Calculated properties

a vacuum-separated ZrO$_2$ (101) slab containing 6 cation planes and constructed from the tetragonal structure (space group P42/nmc) (indexed on a 3.6 × 3.6 × 5.2 Å cell, with 2 H2O taken up on each face, doped with 2 Gd for Zr and 1 O vacancy per 45 Å² cell, dopants in the second cation layer) was studied in r2SCAN+rVV10 (remark: not checked against measurements; includes a lasting rearrangement of the host), where its dopant formation energy with bixbyite Gd$_2$O$_3$ as source and monoclinic ZrO$_2$ as sink equals -0.348 eV per Gd.